Simulation summary

Crystal, Symmetry, Method, Formation energy [eV/atom]
tetragonal Rb₃AuH₆, "I4/mmm, tetragonal", r²SCAN, -0.19
monoclinic ZnUF₆, "C2/m, monoclinic", r²SCAN+U, -3.42
monoclinic Cu₉O₂(SeO₃)₄Cl₆, "C2/m, monoclinic", r²SCAN, -0.78
C11H19NO8, P21, r²SCAN+rVV10, -0.50